Calculated properties

H interstitial in an amorphous In-Zn mixed oxide (In:Zn = 2:1 by moles of metal) (168-atom cell, configuration 4) was studied in DD-PBE0 + transition-state theory with r2SCAN prefactors (remark: a learned potential made the glass; the activation energy is too high, to judge by measurements), where its activation energy E_a for diffusion of the defect with charge +1 between 100 and 400 °C equals 1.14 eV and its Arrhenius pre-exponential of the diffusivity as log10(D_0 in cm²/s), q = +1, T = 100–400 °C equals -2.2.
Within HSE06 + transition-state theory with r2SCAN prefactors, H_i defect in amorphous In-W-Zn oxide, cation ratio In:W:Zn = 3:1:2 (155-atom cell, configuration 5) (remark: a learned potential made the glass; the activation energy is too high, to judge by measurements on In-Ga-Zn oxides) is found to have an activation energy E_a for diffusion of the defect with charge +1 between 100 and 400 °C of 1.15 eV and an Arrhenius pre-exponential of the diffusivity as log10(D_0 in cm²/s), q = +1, T = 100–400 °C of -2.0.
V_O in low-density a-InGaZnO4 (5.24 g/cm³) (168-atom cell, configuration 3) was studied in r2SCAN + transition-state theory (remark: a learned potential made the glass; not checked against measurements; corrected for the glass's own relaxation), where its activation energy E_a for diffusion of the defect with charge +2 between 100 and 400 °C equals 1.42 eV and its Arrhenius pre-exponential of the diffusivity as log10(D_0 in cm²/s), q = +2, T = 100–400 °C equals -0.3.
Within HISS + transition-state theory with r2SCAN prefactors, H_i defect in amorphous In-Ga-Zn oxide, cation ratio In:Ga:Zn = 1:2:1 (171-atom cell, configuration 6) (remark: a learned potential made the glass; the activation energy is too high, to judge by measurements) is found to have an activation energy E_a for diffusion of the defect with charge +1 between 100 and 400 °C of 0.97 eV and an Arrhenius pre-exponential of the diffusivity as log10(D_0 in cm²/s), q = +1, T = 100–400 °C of -2.5.